First-principles data

| Crystal | Case | Method | Remark | ε_vert(+2→+3) − E_VBM(a-In3GaZn2O8) [eV] | Franck-Condon shift in the final state of the +2 → +3 charge transition [eV] | ΔQ = (Σ mi ΔR_i²)^½ between charge states +3 and +2 [amu^½ Å] |
|---|---|---|---|---|---|---|
| nitrogen substituting for oxygen near the interface of amorphous Al2O3 on amorphous In3GaZn2O8 | interface 1, depth 0.1 Å into a-In3GaZn2O8, CN(Al) = 1, CN(Ga) = 1, CN(In) = 1 | hybrid DFT (HSE06) | one site in one model; one charge is only metastable; the glass itself may hold the carrier; includes a wider rearrangement of the stack; an unsure charge correction; its depth differs with its charge; this method missed its lab check; includes rebonding | 0.43 | 2.23 | 17.0 |